## solid Zr(C17H16)(Me)2 (C17H16 has SMILES CC(C)(c1ccc[cH-]1)c1cc[c-]2ccccc12), P-1 molecular crystal with 2 formula units in the primitive unit cell
rev-vdW-DF2 results
average length of the Zr–C bonds: 2.489 angstrom
closest approach of carbon and hydrogen atoms in different molecules: 2.57 angstrom
shortest intermolecular hydrogen–hydrogen contact distance: 2.15 angstrom
shortest intermolecular carbon–carbon contact distance: 3.42 angstrom